Computed values

- V4Mo5 in I4/mmm, (100) surface, 9.1 Å film: r2SCAN+SOC N(E) within ~0.2 eV of EF 1.302 states/eV per atom
- Sn3Ge2 in Imma: HSE06 V/N 30 A^3/atom
- CaIrSn in P-62m, (10-10) surface, 18.6 Å film: PBEsol N(E) within ~0.2 eV of EF 0.471 states/eV per atom
- Li2MgZnN2 in R3m, neutral missing magnesium atom, 24-atom cell, from the pure elements: HSE06 (remark: doubtful: it includes the strain energy of another functional's geometry) energy of formation 5.4 eV
- (010)-oriented Pb2Cd2S3Te surface in Cm, 4.1 Å film: HSE06 (remark: doubtful: the cells may differ in a second way, such as a distortion that only some of them made, so their differences needn't come from the stated change) surface energy γ 0.1 J m-2
- Y5Ru4Ga in P4/mmm, neutral Y vacancy (14-fold site), 40-atom cell, from the pure elements: HSE06 (remark: doubtful: it includes the strain energy of another functional's geometry) energy of formation 3.6 eV
- Zr6Ru2Li3Zn in I4mm: r2SCAN D_calc 6.370 g/cc, average nearest-neighbor distance 2.846 Å, a-axis length 4.664 Å, c lattice constant 20.03 Å, mean nearest-neighbour (NN) distance of zinc for a coordination number of 8 2.885 Å, mean nearest-neighbour (NN) distance of lithium for a coordination number of 8 2.890 Å
- (11-20)-oriented NaLuSe2 surface in R-3m, 4.0 Å film: sX-LDA calculated lowest direct bandgap 3.033 eV
- In6AlAs4Sb3 in R3m, neutral missing indium atom (site 1 of 6), 42-atom cell, from the pure elements: LDA (remark: doubtful: it includes the strain energy of another functional's geometry) energy of formation 2.4 eV
- Pt6Ga8Si in R-3, neutral missing platinum atom, 30-atom cell, from the pure elements: N12 (remark: doubtful: it includes the strain energy of another functional's geometry) energy of formation 2.2 eV
- Cu4ZnCdAl2Te8 in Amm2: r2SCAN formation energy -0.4 eV/atom
- (100)-oriented Zr2CoNi surface in P2_1/m, 9.8 Å film: HSE12 N(E) within ~0.2 eV of EF 0.580 states/eV per atom
- BaTl2Mo2O8 in R-3m: HSE06 calculated band gap 5.0 eV
- Cd4Ge4As3P5 in Cm: r2SCAN (remark: doubtful: it includes the strain energy of another functional's geometry) alloy formation enthalpy from the Cm parent compounds CdGeP2 and CdGeAs2 -8.063 meV/atom
- (110)-oriented L10 CoNi surface, 6.9 Å film: r2SCAN+SOC calculated band gap 0.0 eV
- Y2NiZnO6 in R-3: r2SCAN+rVV10 (remark: doubtful) directional harmonic mean hole mass ⟨1/mh*⟩⁻¹ 1.805 m₀
- (001)-oriented tetragonal scheelite LuNbO4 surface, 5.4 Å film: PBEsol+DMFT largest paramagnetic-state d-shell local moment at long times 0.057 Bohr magnetons, largest equal-time local magnetic moment of any d shell 1.391 Bohr magnetons
- tiemannite (HgSe), platinum-for-mercury substitution, 1 in 16: PBEsol (remark: doubtful: the moment doesn't fit the electron count, so bands are partly filled on this k-mesh) calculated occupied-unoccupied gap 0.000 eV
- (010)-oriented Sr2AlGeAs surface in P2_1/m, 12.8 Å film: HISS ionization potential (IP) 3.5 eV
- (100)-oriented tetragonal double perovskite Sr2ZnWO6 surface, 11.1 Å film: PBEsol ionization potential (IP) 5.7 eV
- (10-10)-oriented D019 WIr3 surface in P6_3/mmc, 19.0 Å film: HISS calculated band gap 0.0 eV
- CaInGaF6 in P312, neutral H interstitial, 27-atom cell, from the pure elements: SCAN+rVV10 (remark: doubtful: it includes the strain energy of another functional's geometry) energy of formation 1.6 eV
- LaPb in I41/amd, (001) surface, 16.6 Å film: PBEsol calculated band gap 0.0 eV
- Zr2Ni4ZnAl in P-3m1: PBEsol N(E) within ~0.2 eV of EF 0.700 states/eV per atom